r2SCAN+U gives MoNaP2O7 (P2_1/c) an electron m* at 9° relative to the a axis of 1.9 m_e, an electron mass 9° off the ab-plane normal of 3.0 m_e and a me*[010] of 3.3 m_e.

DFT (r2SCAN) predicts that GaAuTi (P6_3/mmc) has a real relative permittivity (n² − k²) at 633 nm of 6.7 and an imaginary part of the dielectric function at 633 nm of 22.

DFT (r2SCAN) predicts that PuCu2YO2S2 (P4mm) has a Js of 0.47 T.

r2SCAN+rVV10 gives Ba2Sb2As (Immm) a magnitude of CQ(Sb) of 520 MHz, a highest ν_NQR(Sb) of 145 MHz, a main component Vzz of the EFG tensor at As of -37.0 ×10²¹ V/m², an asymmetry parameter of the electric field gradient at As of 0.45, a magnitude of CQ(As) of 278 MHz and a highest ν_NQR(As) of 144 MHz.

r2SCAN+rVV10 gives Tl2IBr (P4/mmm) a volume of 39.3 A^3/atom.

DFT (r2SCAN) gives Ir6Ba7O19 (C2/m) an elastic tensor component C44 of 43.0 GPa, an elastic tensor component C55 of 46.9 GPa, an elastic tensor component C66 of 37.5 GPa, an elastic tensor component C15 of -23.2 GPa, an elastic tensor component C25 of -0.5 GPa and an elastic tensor component C35 of -11.3 GPa.

DFT (r2SCAN) gives SnNi9Mn2 (P4/mmm) a Mn 3d partial density of states at the Fermi level per eV per Mn atom of 0.20, a Ni 3d partial density of states at the Fermi level per eV per Ni atom of 0.52, a Sn 5s partial density of states at the Fermi level per eV per Sn atom of 0.046 and a Sn 5p partial density of states at the Fermi level per eV per Sn atom of 0.23.

DFT (r2SCAN) gives the 121Sb Mössbauer spectrum of Li6Sb2S7 (C2/m) an isomer shift at Sb nuclei (InSb standard) of -2.29 mm/s, a nuclear quadrupole coupling constant of antimony of 4.00 mm/s, a main component Vzz of the EFG tensor at Sb of -9.13 ×10²¹ V/m² and an asymmetry parameter of the electric field gradient at Sb of 0.21.

DFT (r2SCAN) gives PuNa4O4 (C2/m) a Pu–O nearest-neighbor distance of 2.18 angstrom and a Na–O nearest-neighbor distance of 2.30 angstrom.

DFT (r2SCAN) predicts that MoNi9Ga2 (P4/mmm) has a formation energy per atom of -0.21 eV per atom.

DFT (r2SCAN) gives InMnCu2S4 (I-42m) a volume of 20.1 A^3/atom.

DFT (r2SCAN) predicts that Mg2K6O5 (C2/m) has an effective mass of electrons of 0.46 m_e.